Computed values

Task: estimate the r²SCAN+rVV10 result for the band of the bend of OH bonded to Si (the 3rd highest in wavenumber of 3 such; one mode per cell) at the reacting site after the step O-H* + Hf(NEtMe)4 → O-Hf(NEtMe)3* + HNEtMe on a-SiO2 terminated by OH at an areal density of 4.1 nm⁻² (in-plane cell area of 1.5 nm²) (remark: not checked against measurements; one small patch, and a learned potential made the glass; the product may have lower forms).
Answer: infrared band strength per cell for out-of-plane polarisation 3.7 km/mol

Task: estimate the PBEsol result for the band of the scissor of SiH2 bonded to Ge and Si (one mode per cell) at the reacting site after the step Si2H6(g) → Si2H5* + H* (at two bonded surface atoms (bare Ge and bare Ge)) on otherwise H-covered Si(110) (1.3 nm² cell) (remark: not checked against measurements; the product may have lower forms).
Answer: infrared band strength per cell for out-of-plane polarisation 6.2 km/mol

Task: estimate the rev-vdW-DF2 result for the band of the Ge-S stretch of SH bonded to Ge (one mode per cell) at the reacting site after the step H2S(g) → SH* + H* (at two bonded surface atoms (bare Ge and bare Ge)) on Ge(110) slab with H atoms on the remaining surface sites (in-plane cell area of 1.4 nm²) (remark: not checked against measurements; the product may have lower forms).
Answer: infrared band strength per cell for out-of-plane polarisation 5.6 km/mol

Q: What does PBEsol give for the band of the rock of NH2 bonded to Si (the higher in wavenumber of 2 such; one mode per cell) at the reacting site after the step N-H* + HfCp(NMe2)3 → N-Hf(C5H5)(NMe2)2* + HNMe2 on β-Si3N4(0001) with 6.0 NH2/nm² and 6.0 NH/nm² (in-plane cell area of 1.5 nm²) (remark: not checked against measurements; the product may have lower forms; rough, from few k-points)?
A: The absolute IR intensity A per cell (E ∥ surface, both directions summed) is 99 km/mol.